Computed values

Task: estimate the r2SCAN on r2SCAN+rVV10 geometries result for a vacancy of O at the 180° domain wall on (010) in polar orthorhombic (Pca21) HfO2 (with the tetragonal pattern reversed and the polar layers in register, which is locally Pbca, at -2% biaxial strain across the polar axis, charge +2, defect at (0.25, 0.75, 0.25) of the non-polar parent's cell, 3-fold O site, one defect per 52 Å² of wall, wall moving with oxygen crossing the cation plane) (remark: not checked against measurements).
Answer: domain-wall propagation barrier in the absence of the defect, at equal wall area 0.758 eV